Simulation summary

Stillinger-Weber (force field) gives HgZn5STe5 in P3m1 a lowest ω_opt(Γ) (< 0 if imaginary) of 26.44 1/cm.
r2SCAN meta-GGA gives NbMoCN in P3m1 an average volume per atom of 10.5 Å³ per atom.
GGA-PBEsol predicts that CdMgTe2 in P3m1 has an a of 4.576 Å, a cell parameter along the c axis of 7.463 Å, a density of 4.810 g cm⁻³, a mean nearest-neighbor separation of 2.796 Å, a shortest Mg nearest-neighbour distance of 2.786 Å and a largest Mg–ligand distance in the first coordination shell of 2.798 Å.
DFT-LDA predicts that CuIn2Al3O8 in Cm (-0.5% biaxial strain in the (001) plane) has a density of states N(E) averaged over approximately E_F ± 0.4 eV of 0.101 states/eV per atom, an energy relative to the unstrained structure of 0.518 meV/atom and a mean biaxial stress (tension positive) of -1.344 GPa.
GGA-PBEsol gives corundum-type indium sesquioxide in R-3c (remark: doubtful) a harmonic mean of the directional hole effective masses of 1.652 m₀.
PET-OMat-S (machine-learned potential) gives tetragonal MnFeNi2 in I-4m2 a lowest ω_opt(Γ) (< 0 if imaginary) of 205.3 1/cm.
GGA-PBEsol gives Au2Cl3 in R-3c an enthalpy of formation of -0.07 eV/atom.
GGA-PBEsol gives trigonal Co5Ni3SiGe3 in P3m1 an average volume per atom of 11.0 Å³ per atom.